crystal & symmetry & theory & result \\
\hline
CaCuGa2Al & I-4m2, #119 & DFT (r2SCAN) & intensity reflection coefficient at 450 nm 54 %; intensity reflection coefficient at 550 nm 51 %; intensity reflection coefficient at 633 nm 50 %; intensity reflection coefficient at 650 nm 49 % \\
SrSbO2I & Cmcm, #63 & DFT (r2SCAN) & avg. Bader vol. (Sr) 18.3 Å3; avg. Bader vol. (Sb) 19.8 Å3; avg. Bader vol. (O) 14.8 Å3; avg. Bader vol. (I) 44.0 Å3 \\